## cubic GaAs, tantalum at an interstitial site, charge +1, spin 1, about C3v symmetry, nucleus: As with 4 Ga at 2.47 to 2.55 Å and 1 Ta at 2.83 Å, 2.83 Å from the atom with the most spin, mean of 3 alike
r²SCAN on HSE06 geometries results
quadrupole coupling constant e²qQ/h of ⁷⁵As: 17.2 MHz
spin density integrated over the atom's Voronoi cell: 0.097 electrons

## Rh in Fm-3m, Cl adatom on the (111) surface, unreconstructed vicinal (332), close-packed B-type steps (triangular microfacet), terrace width 12.3 Å, one Cl per 8.0 Å of step length, Cl in an fcc site at the step, bound to 2 step-edge and 1 terrace Rh
GGA-PBEsol results
remark: not checked against measurements
relative energy ΔE with respect to the most favorable terrace site: -0.19 eV

## Te-doped Si3Ge (P-4m2, 1.04% of Si sites substituted, 3.8×10²⁰ cm⁻³), ordered alloy host, neutral periodic dopants, site surrounded by 2 Si and 2 Ge, undoped r2SCAN lattice kept, Wyckoff site symmetry mm2, no SOC
LAK on r²SCAN geometries results
remark: the same calculation in HSE06 missed its lab check; another form is close in energy, and other methods may prefer it; its carriers are neither clearly free nor bound
calculated change in the gap between the host-like VBM and CBM on doping: -0.027 eV

## lithium and tantalum co-doped zinc blende AlN, 16.7 at.% Li and 16.7 at.% Ta on the cation sublattice, fully relaxed, single Al32Li8Ta8N48 SQS
r²SCAN+rVV10 results
mean Bader net atomic charge on aluminum: 2.49 e
mean Bader net atomic charge on tantalum: 2.47 e
mean Bader net atomic charge on lithium: 0.87 e
mean Bader net atomic charge on nitrogen: -2.21 e

## 4H-SiC, boron–chlorine complex (B_Si–Cl_C), 4H polytype, +1 charge state, C1 symmetry
HSE06 at r²SCAN's lattice results
⟨d(B–C)⟩ over 3 C neighbors of the defect B: 1.646 Å

## H-covered Si(100)-p(2×1) with all dimers doubly occupied (one H per dimer Si), Zr atom (in C9H17N2Zr; bonded to 2 N and 5 C, and to Si of the surface) of the adsorbed product of the step Si-H* + ZrCp(NMe2)3 → Si-Zr(C5H5)(NMe2)2* + HNMe2, coverage 0.85 × 10¹⁴ cm⁻²
r²SCAN+rVV10 results
remark: the product may have lower forms
shortest Zr–N bond: 2.01 Å
longest Zr–N bond: 2.05 Å
shortest Zr–C bond: 2.50 Å
longest Zr–C bond: 2.57 Å
adsorbate–surface Zr–Si bond length: 2.86 Å
vertical position with respect to the top non-H surface atom prior to adsorption: 2.9 Å

## tetragonal SrTiO3 in I4/mcm, W on Ti's site, charge +1, spin 1/2, about C1 symmetry, nucleus: O with 1 Ti at 1.96 Å, 1 W at 1.97 Å and 2 Sr at 2.72 to 2.81 Å, 1.97 Å from the atom with the most spin
HSE results
remark: some of the distortion may be the host's own
net p-electron spin within the atom's projector augmented-wave sphere: -0.004 electrons

## RuCl2(CO)3(ads) → RuCl2(CO)2(ads) + CO(ads) on the Al-terminated (100) surface of RuAl at a CH3 precoverage of 5.6 nm⁻², simulation cell of 1.07 nm² in the surface plane
r²SCAN+rVV10//rev-vdW-DF2 results
remark: the same calculation in rev-vdW-DF2 missed its lab check on clean surfaces' barriers; the layer rearranges into a higher form than its reference, and a lower one may exist; any barrier to entering the layer is left out
apparent activation energy relative to the gas-phase reactant: -1.89 eV

## vacancy-compensated, anion-doped Pca2₁ ZrO2 with C on 1.56% of anion sites and 1.56% of O sites empty, unstressed, Zr32CO62 simulation cell, uniform polarization switching through a tetragonal intermediate structure
r²SCAN results
remark: not checked against measurements
activation barrier for ferroelectric switching: 17.7 meV per formula unit
energy offset of the reversed-polarization state from the starting state, without dopant migration: -0.1 meV per formula unit
spontaneous polarization Ps (half the switched charge along c): 44.5 μC/cm²

## amorphous InGaZnO4 (cooled at 270 K/ps), H atom (neighbours Ga at 1.62 Å (which has 3 O), Zn at 2.09 Å (3 O), In at 2.30 Å (5 O); nearest O at 2.63 and 2.71 Å) at an O vacancy holding one H (charge 0; as H on metal; the missing O was bonded to 2 In, 1 Ga and 1 Zn; nearest metals Ga at 1.8 Å, Zn at 2.0 Å, In at 2.3 Å, In at 3.6 Å and In at 3.7 Å)
LAK on r²SCAN geometries results
remark: a learned potential made the glass; this form is never the stable one in HSE06
site-projected s spin magnetisation (PAW sphere): 0.001 electrons

## unpassivated θ-TaN(0001), Ta-terminated, ordered monolayer of the phosphonic acid C18H39O3P (R-PO(OH)2 → RPO3H* + ½ H2, R = octadecyl), molecular coverage 3.84 nm⁻², 2 per periodic cell
rev-vdW-DF2 results
remark: not checked against measurements; the uncoated surface has a lower, rebuilt form; a head's P has sunk onto the metal, so it's no plain phosphonate; a packing that reacted further is lower, so the layer may not last; a proton has passed between the heads, so the equation gives their average form
reaction energy per molecule relative to the uncoated surface and gas-phase molecules (negative = favorable): -4.79 eV
reaction energy per unit area relative to the uncoated surface and gas-phase molecules (negative = favorable): -18.4 eV/nm²

## monoclinic (P21/c) Hf0.5Zr0.5O2 where Al occupies 6.25% of the cation sites and Cl occupies 3.12% of the anion sites, fully relaxed, single Hf15Zr15Al2O62Cl2 SQS
LDA results
remark: not checked against measurements
calculated energy band gap (counting any defect levels): 3.6 eV

## ZnO:Si with compensating cation vacancies, layered hexagonal with the layers fixed flat, cation-site fractions 2.08% Si and 2.08% vacant, fully relaxed, single Zn46SiO48 SQS
LDA results
remark: not checked against measurements
cell parameter a: 3.368 Å
unit-cell edge c: 4.407 Å

## GeAsSe in Pnna, bromine atom occupying a selenium lattice site, at chemical potentials of 0 eV (Br) and 0 eV (Se) with respect to the elemental reference phases
r²SCAN+rVV10 with HSE06 band edges results
remark: not checked against measurements
energy of formation for net charge -3 with the electron chemical potential at the VBM: 7.27 eV

## tetragonal SnO, vacancy on the oxygen sublattice, net spin moment: 0 μB for charge +2, 1 μB for charge +1
HISS + one-dimensional multiphonon theory with HSE06 coupling results
remark: one charge is never the lowest (negative U); from an extrapolated curve; near or past the s-wave limit, so it only shows fast capture; such values missed their lab check badly, and real capture can be far faster
electron capture cross section by direct multiphonon emission at 300 K for the defect in charge state +2: 5.1e-13 cm²

## β-Si3N4(0001) with a mixed termination of 6.0 NH2 nm⁻² and 6.0 NH nm⁻², etch step (*N)Si(OH)3 + H2O(g) + H2O(g) → *NH + H2O(g) + Si(OH)4(g) (H2O breaking the last Si-N back bond, with a second H2O as the proton's relay; once the site has reacted with 2 H2O), periodic slab with a lateral area of 1.50 nm²
transition-state theory on rev-vdW-DF2//r²SCAN+rVV10 results
remark: r2SCAN+rVV10 missed its lab check on barriers
log10 of the rate constant in s⁻¹ for reaction from the adsorbed state at 25 °C: -17.2
log10 of the rate constant in s⁻¹ for reaction from the adsorbed state at 250 °C: -4.4
log10 of the rate constant in s⁻¹ for reaction from the adsorbed state at 600 °C: 2.5

## wurtzite AlN co-doped with Be (8.33% of cation sites) and Zr (8.33% of cation sites), σ = 0, Al40Be4Zr4N48 SQS (one configuration), homogeneous P reversal, wurtzite → h-BN-like → inverted wurtzite
r²SCAN results
remark: not checked against measurements
activation barrier for ferroelectric switching: 188.1 meV per formula unit
energy offset of the reversed-polarization state from the starting state, without dopant migration: -5.0 meV per formula unit
spontaneous polarization Ps (half the switched charge along c): 126.3 μC/cm²

## NH* → H* + N* on Ir(100)
optB88-vdW//rev-vdW-DF2 results
remark: not checked against measurements
ΔrE for separately adsorbed species: 0.30 eV

## monoclinic HfO2(001) after amination, with bridging NH2 (3.8 per nm²) and bridging OH (3.8 per nm²), recoil ejection of O from the surface, 1.06 nm² slab at 0 K, O launched at 12.42 eV along the outward normal from 2.63 Å below the top atom, 3 bonds to substrate Hf, single run
r²SCAN molecular dynamics results
ΔPE at 42.02 fs: 9.26 eV
ΔPE at 51.02 fs: 9.67 eV
ΔPE at 63.02 fs: 10.11 eV
ΔPE at 75.02 fs: 10.34 eV

## clean Ta(110) surface, Si atom (in F3Si; bonded to 3 F, and to Ta of the surface) of reacted SiF4 (split into F3Si (on Ta) and F (on Ta)), coverage 0.81 × 10¹⁴ cm⁻²
r²SCAN ΔSCF on r²SCAN+rVV10 geometries results
remark: not checked against measurements; other products may be lower
work-function-corrected Si 2p3/2 binding energy shift vs. Si with 4 bonded F neighbours in SiF4 vapour (Φ of the adsorbate-free surface added): -5.25 eV
Si 2p3/2 binding-energy shift excluding final-state relaxation, with the pre-adsorption surface work function added (reference: Si bonded to 4 F in gas-phase SiF4): -0.93 eV
final-state (FS) term of the Si 2p3/2 CLS (ref. Si bound to 4 F in SiF4 gas, adsorbate-free surface WF added): -4.32 eV

## amorphous indium-zinc oxide (1:1 In:Zn), In atom (bonded to 4 O; 3.60 Å from the defect) at interstitial H (charge -1; as a hydroxyl; nearest metals Zn at 2.6 Å, Zn at 2.6 Å, In at 2.7 Å, In at 2.7 Å and Zn at 3.0 Å)
r²SCAN results
remark: not checked against measurements; a learned potential made the glass; it may ionize in a larger cell; metals trap two of the electrons, and in HSE06 such forms are almost never as stable as charge +1; includes a lasting rearrangement of the glass; without the cell's charged background, about 0.2 eV higher per unit of positive charge; with the core hole its sign may differ
In 1s binding energy shift without final-state effects, relative to the In average in the defect-free film: 0.13 eV
In 1s binding energy shift in the initial-state approximation, relative to the same atom without the defect: 0.13 eV

## hafnon (HfSiO4), yttrium–hydrogen complex (Y_Hf–H_i), charge state 0
r²SCAN results
remark: such values missed their lab check
initial-state chemical shift of the oxygen 1s binding energy for one atom 3.0 Å from the centre of the defect, referenced to the perfect lattice: -0.43 eV
initial-state ΔEB(O 1s), defective minus perfect crystal, for a single atom 3.2 Å from the defect centre (lower signed value of 2 site types there): -0.39 eV
O 1s BE shift vs. defect-free bulk in the initial-state approximation (single atom 3.2 Å from the defect centre, higher-valued of 2 environments at this distance): 0.19 eV
initial-state chemical shift of the oxygen 1s binding energy for one atom 3.3 Å from the centre of the defect, referenced to the perfect lattice: -0.32 eV
initial-state chemical shift of the oxygen 1s binding energy for one atom 3.5 Å from the centre of the defect, referenced to the perfect lattice: 0.22 eV

## zinc-blende SiGe in F-43m, Re on Si's site, an ordered alloy, charge 0, spin 1/2, about D2d symmetry, nucleus: Si with 4 Ge at 2.40 Å, 7.86 Å from the atom with the most spin, mean of 8 alike
DD-PBE0 on HSE06 geometries results
spin density integrated over the atom's Voronoi cell: 0.002 electrons

## amorphous In-Ga-Zn oxide (In:Ga:Zn = 1:4:1), O atom (bonded to 1 In and 2 Ga; 2.40 Å from the defect) at interstitial H (charge -1; as H on metal; nearest metals In at 1.7 Å, Ga at 2.6 Å, In at 2.7 Å, Ga at 2.8 Å and Zn at 2.8 Å)
r²SCAN results
remark: such values missed their lab check; a learned potential made the glass; usually not the lowest form at this charge
electric quadrupole coupling constant C_Q of the O-17 nucleus: 5.69 MHz
EFG asymmetry parameter η: 0.56